| Compound | Symmetry | System | Functional | Remark | net magnetization [μB per atom] | experiment |
|---|---|---|---|---|---|---|
| Co2Pt2NiAl | - | (110) film, about 8 Å thick, with Ti for the outermost Al | r2SCAN meta-GGA | - | 0.68 | - |
| manganese platinum fluoride MnPtF6 | R-3 | (10-10) surface plane, 7.6-Å-thick slab | GGA-PBEsol | not the ground state | 0.53 | - |
| La2Cr2CSi2 (100) surface | I4/mmm | 7.9-Å-thick slab | HSE06 hybrid DFT | - | 0.64 | - |
| potassium nickel chloride K2NiCl4 | I4/mmm | - | PBEsol+SOC | - | 0.12 | - |
| erbium iridium silicide ErIr2Si2 | I4/mmm | - | r2SCAN+SOC | - | 0.55 | - |
| barium rhenium fluoride BaReF6 | R-3m | - | r2SCAN+rVV10 | - | 0.38 | - |
| AuCrTe2 | R-3m | (11-20) surface, 3.9 Å film | r2SCAN meta-GGA | - | 0.75 | - |
| FePtPd6Ni8 intermetallic | Cmmm | - | optB86b-vdW | - | 0.66 | - |
| UFe4Sn2 intermetallic | P4_2/mnm | - | DFT-LDA | doubtful | 0.78 | - |
| matlockite-type TbOCl (100) surface | - | 5.8-Å-thick slab | HSE06 hybrid DFT | - | 2.00 | - |
| MnCo2Al | - | (110) film, about 10 Å thick, with Si for the outermost Al | r2SCAN meta-GGA | - | 1.30 | - |
| MnAu8Cu2 intermetallic | C2/m | (110) surface plane, 7.7-Å-thick slab | BEEF-vdW | - | 0.39 | - |
| Ti2Co intermetallic | I4/mmm | - | DFT-LDA | - | 0.00 | - |
| cobalt boride Co3B | I-42m | - | r2SCAN meta-GGA | - | 1.10 | Co3B (Fe3C type, Pnma): saturation moment per atom 0.84 μB (bulk magnetic measurements) |
| lutetium iron germanide LuFe4Ge2 | P4_2/mnm | - | HSE06 hybrid DFT | - | 1.49 | - |
| Ti2Pd2Sn intermetallic | R-3m | (0001) surface plane, 4.7-Å-thick slab | GGA-PBEsol | - | 0.30 | - |
| calcium iron nickel carbide Ca4FeNi2C5 | C2/m | - | GGA-PBEsol | not the ground state | 0.13 | - |
| ordered Mg0.5Zn1.5VO4 | R-3m | - | HSE06 hybrid DFT | - | 0.14 | - |
| vanadium titanium oxide V2TiO5 | Cmcm | (001) surface plane, 14.6-Å-thick slab | r2SCAN+D3(BJ)-ATM | - | 0.50 | - |
| cerium lutetium gallium oxide CeLuGa2O6 | R32 | - | PBEsol+SOC | - | 0.09 | - |
| ZrVSe4 | P2/m | - | rVV10 | - | 0.19 | - |
| HfTi2CrC4 | C2/m | (010) surface, 6.1 Å film | GGA-PBEsol | - | 0.00 | - |
| potassium manganese chloride K2MnCl6 | Fm-3m | - | r2SCAN+rVV10 | - | 0.33 | - |
| hafnium titanium chromium carbide Hf2TiCrC4 | C2/m | - | r2SCAN meta-GGA | - | 0.23 | - |